{"compound": "fluorinated m-HfO2(-111) at a coverage of 18.3 F atoms nm⁻²", "system": "surface Hf atom (bonded to 3 O and 4 F, and to I of the adsorbate; 1.9 Å below the adsorbate-free surface's top heavy atom) beside reacted HfI4 (split into HfI3 (on F) and I (on Hf)), coverage 0.76 per nm²", "method": "HSE06 ΔSCF on r²SCAN+rVV10 geometries", "remark": "its lab check passed, but had no case like this; the surface is metastable, as it has a lower form; its calibration, in a metal, may not carry over; other products may be lower; less sure, as electrons probably drifted into a level that the hole pulls down; less sure for a transition metal in a compound", "Hf 4f7/2 core-level binding energy (CLBE, from the surface's pre-adsorption vacuum level, aligned to one measured peak) [eV]": 24.39}
{"compound": "amorphous SiO2 with 4.1 OH per nm²", "system": "Hf atom (bonded to 4 I, and to 2 O of the surface) of intact adsorbed HfI4, coverage 0.69 per nm²", "method": "HSE06 ΔSCF on r²SCAN+rVV10 geometries", "remark": "its lab check passed, but had no case like this; one small patch, and a learned potential made the glass; the surface is metastable, as it has a lower form; its calibration, in a metal, may not carry over; less sure for a transition metal in a compound", "Hf 4f7/2 core-level binding energy (CLBE, from the surface's pre-adsorption vacuum level, aligned to one measured peak) [eV]": 22.40}